[HISS+SOC] La4CoBiSb (Amm2): calculated band gap = 0.00 eV
[HSE06 hybrid DFT] half-Heusler ScNiBi (F-43m): calculated band gap = 0.27 eV
[HSE06+D3] ScSbSe2Te (Cm), free-standing 2D crystal, 2-layer: calculated band gap = 0.58 eV
[HSE06 hybrid DFT] Sc2Te (C2/m), (100) surface, 22.5 Å film: calculated band gap = 0.00 eV